Calculated properties

1. triclinic Bi3As5O12 in P1: DD-RSH-CAM with spin-orbit coupling theoretical excess of the least direct gap over the band gap by DD-RSH-CAM 0.24 eV
2. tetragonal LiCu2VSe4 in P-42m: DD-RSH-CAM with spin-orbit coupling theoretical excess of the least direct gap over the band gap by DD-RSH-CAM 0.11 eV
3. monoclinic strontium amide (Sr(NH2)2) in P2_1/c: DD-RSH-CAM with spin-orbit coupling theoretical excess of the least direct gap over the band gap by DD-RSH-CAM 0.15 eV
4. rhombohedral ZnBe2Se3 in R3m: DD-RSH-CAM with spin-orbit coupling theoretical excess of the least direct gap over the band gap by DD-RSH-CAM 0.64 eV
5. CsNaCaI3Br in Pnma: DD-RSH-CAM with spin-orbit coupling theoretical excess of the least direct gap over the band gap by DD-RSH-CAM 0.00 eV
6. rhombohedral Sr3LaP3 in R3c: DD-RSH-CAM with spin-orbit coupling theoretical excess of the least direct gap over the band gap by DD-RSH-CAM 0.31 eV
7. trigonal CaMg2Se3 in P-3m1: DD-RSH-CAM with spin-orbit coupling theoretical excess of the least direct gap over the band gap by DD-RSH-CAM 0.31 eV
8. VO2F in Cc: DD-RSH-CAM theoretical excess of the least direct gap over the band gap by DD-RSH-CAM 0.01 eV